| Compound | System | Method | Remark | Transition level above valence band of amorphous Si3N4 (0/-1) [eV] |
|---|---|---|---|---|
| O vacancy near the interface of a SiO<sub>2</sub> layer on top of Si<sub>3</sub>N<sub>4</sub> | z = 0.2 Å into amorphous Si<sub>3</sub>N<sub>4</sub>, with z = 0 at interface 1 | r2SCAN meta-GGA | one site in one model; the glass itself may hold the carrier; the carrier is trapped on other atoms nearby; the same calculation in HSE06 missed its lab check | 2.70 |